Calculated properties

Crystal & Symmetry & System & Theory & Remark & Defect formation energy [eV] \\
\hline
scandium silver tin selenide (ScAgSn$_{2}$Se$_{4}$) & P2/m, #10 & point defect $\mathrm{Sn_{Sc}}$ (q = 0), 32-atom supercell, referenced to the pure elements & DFT (LDA) & doubtful: it includes the strain energy of another functional's geometry & 2.5 \\
titanium monotelluride (TiTe) & P4/nmm, #129 & point defect $\mathrm{C_{i}}$ (q = 0), 32-atom simulation cell, Ti-rich chemical potentials & BEEF-vdW & doubtful: it includes the strain energy of another functional's geometry & 1.8 \\